* Hf2RuAu6 (C2/m), (001) surface, 12.4 Å film: HSE12s (remark: doubtful: it includes the strain energy of another functional's geometry) surface energy γ 1.45 J/m2
* Ba₇Sr₄Ca (P3̄m1, #164), (101̄0) surface plane, 17.5 Å film: PBEsol surface energy γ 0.45 J/m2
* Sc2FePt (P4/mmm), (110) surface, 9.0 Å film: PET-OMat-S (machine-learned potential) surface energy γ 1.36 J/m2
* ZnMoO4 (P2/c), (001) surface, 4.9 Å film: MACE-MPA-0 (machine-learned potential) surface energy γ 0.36 J/m2
* Y₂GeSb (Cmcm, #63), (001) surface plane, 6.1 Å film: SG4 (remark: doubtful: it includes the strain energy of another functional's geometry) surface energy γ 1.25 J/m2
* GaAlSSe₂ (Cc, #9), (010) surface plane, 17.2 Å film: PBEsol surface energy γ 0.38 J/m2
* IrPt (P4/nmm, #129), (100) surface plane, 6.8 Å film: HISS+SOC (remark: doubtful: it includes the strain energy of another functional's geometry) surface energy γ 2.69 J/m2
* AgSb3 (R-3m), (11-20) surface, 12.6 Å film: r2SCAN+D3(BJ) (remark: doubtful: it includes the strain energy of another functional's geometry) surface energy γ 0.67 J/m2
* Fe₂NiGa (I4/mmm, #139), (100) surface plane, 6.9 Å film: PET-OMat-S (machine-learned potential) surface energy γ 2.01 J/m2
* Sc₃HfC₂Sb₂ (P3m1, #156), (112̄0) surface plane, 5.1 Å film: r2SCAN surface energy γ 1.62 J/m2
* Ni₅Ga₂Sb (I4/mmm, #139), (100) surface plane, 5.6 Å film: SevenNet-0 (machine-learned potential) surface energy γ 1.23 J/m2
* Ti₂FePt (P4/mmm, #123), (110) surface plane, 10.1 Å film: rev-vdW-DF2 (remark: doubtful: it includes the strain energy of another functional's geometry) surface energy γ 2.32 J/m2